First-principles data

## Cs$_3$InI$_4$ (R3m)
derived from HSE06, and from the study of self-trapping (r2SCAN+rVV10, with the carrier's self-interaction removed) results
computed bandgap minus the depth of the self-trapped hole (STH) level: 1.43 eV